DFT results

According to r2SCAN+rVV10, Hg1 Te1 (F-43m) (face: (1 0 0)) has a share of the equilibrium shape on {100} of 43 %.